With r2SCAN, we obtain for PtGe2 in Pnnm an absolute ratio of negative- to positive-Grüneisen mode contributions to thermal expansion at 300 K, calculated with r²SCAN of 0.00 %, a minimum eigenvalue of the thermal expansion tensor at T = 300 K calculated with r2SCAN of -3.2 10⁻⁶/K and a maximum coefficient of linear thermal expansion in any direction at 300 K (r2SCAN) of 48.6 10⁻⁶/K.